Calculated properties

compound  system  theory  remark  result
an extra Li atom in amorphous ZrO2  charge +1, Fermi level at mid-gap, mean over cells' lowest sites  DD-PBE0 on r2SCAN geometries  not checked against measurements; a learned potential made the glass  solution energy relative to an isolated Li atom -4.48 eV
Ru atom inserted into amorphous Ta3N5  q = +4, E_F = E_g/2 above the VBM, average of the lowest-energy sites of all cells  DD-PBE0 on r2SCAN geometries  not checked against measurements; a learned potential made the glass; the glass settled further in some cells  solution energy relative to an isolated Ru atom -5.96 eV